Calculated properties

* rhombohedral Cu11Zn4GeSe16 in #160: DFT-r2SCAN lowest Drude plasma frequency in any crystal direction 1.40 eV, intraband plasma frequency maximised over crystal directions 2.25 eV, plasma frequency along the a axis 2.25 eV, plasma frequency along the b axis 2.25 eV, plasma energy along the c direction 1.40 eV, square root of the Fermi-surface average of v_F² 2.26 10⁵ m/s
* rhombohedral PbBi3 in #166: r2SCAN+D4 lowest Drude plasma frequency in any crystal direction 2.86 eV, intraband plasma frequency maximised over crystal directions 3.30 eV, plasma frequency along the a axis 3.30 eV, plasma frequency along the b axis 3.30 eV, plasma energy along the c direction 2.86 eV, square root of the Fermi-surface average of v_F² 5.69 10⁵ m/s
* rhombohedral MgSc3CrZr3N8 in #166: DFT-r2SCAN lowest Drude plasma frequency in any crystal direction 4.37 eV, intraband plasma frequency maximised over crystal directions 4.42 eV, plasma frequency along the a axis 4.37 eV, plasma frequency along the b axis 4.37 eV, plasma energy along the c direction 4.42 eV, square root of the Fermi-surface average of v_F² 7.42 10⁵ m/s
* monoclinic Ti10O13N3 in #8: DFT-r2SCAN lowest Drude plasma frequency in any crystal direction 0.70 eV, intraband plasma frequency maximised over crystal directions 4.07 eV, plasma frequency along the a axis 1.56 eV, plasma frequency along the b axis 4.07 eV, plasma energy along the c direction 0.72 eV, square root of the Fermi-surface average of v_F² 3.73 10⁵ m/s
* tetragonal Pt5ZnAs in #123: DFT-r2SCAN lowest Drude plasma frequency in any crystal direction 4.23 eV, intraband plasma frequency maximised over crystal directions 4.28 eV, plasma frequency along the a axis 4.28 eV, plasma frequency along the b axis 4.28 eV, plasma energy along the c direction 4.23 eV, square root of the Fermi-surface average of v_F² 4.89 10⁵ m/s
* rhombohedral SnBi3Sb6 in #160: DFT-r2SCAN lowest Drude plasma frequency in any crystal direction 2.51 eV, intraband plasma frequency maximised over crystal directions 3.12 eV, plasma frequency along the a axis 3.12 eV, plasma frequency along the b axis 3.12 eV, plasma energy along the c direction 2.51 eV, square root of the Fermi-surface average of v_F² 6.16 10⁵ m/s
* monoclinic NbTeS4 in #14: DFT-r2SCAN lowest Drude plasma frequency in any crystal direction 0.46 eV, intraband plasma frequency maximised over crystal directions 5.08 eV, plasma frequency along the a axis 0.70 eV, plasma frequency along the b axis 3.56 eV, plasma energy along the c direction 5.08 eV, square root of the Fermi-surface average of v_F² 8.76 10⁵ m/s
* orthorhombic TaVCo2Si2 in #31: DFT-r2SCAN lowest Drude plasma frequency in any crystal direction 0.92 eV, intraband plasma frequency maximised over crystal directions 1.45 eV, plasma frequency along the a axis 1.45 eV, plasma frequency along the b axis 0.92 eV, plasma energy along the c direction 1.13 eV, square root of the Fermi-surface average of v_F² 1.53 10⁵ m/s